At the r2SCAN level, MgZn2Te3 (Cc) shows a calculated lowest direct bandgap of 2.15 eV.
At the r2SCAN level, chalcopyrite lithium aluminum ditelluride shows a maximum directional lattice thermal conductivity at 300 K from the Boltzmann transport equation with r2SCAN of 8.62 W m⁻¹ K⁻¹.
According to r2SCANh, of the electrons alone, at long wavelengths, MgSn₂O₅ (Cmcm) has a birefringence of 0.034 and an index of refraction of 1.833.
According to r2SCAN, NiZnSb (F-43m) has a bulk elastic modulus of 112 GPa.